{"formula": "orthorhombic La2Cu2Sn", "sg": "Cmmm, orthorhombic", "xc": "GAM", "density of states within about 0.2 eV of the Fermi level [states/eV per atom]": 0.872, "Drude plasma energy (mean over directions) [eV]": 3.439, "resistivity times mean free path, ρλ (mean over directions) [10⁻¹⁶ Ω m²]": 15.25}
{"formula": "hexagonal YCuSn", "sg": "P63mc, hexagonal", "xc": "r²SCAN-L", "density of states within about 0.2 eV of the Fermi level [states/eV per atom]": 0.147}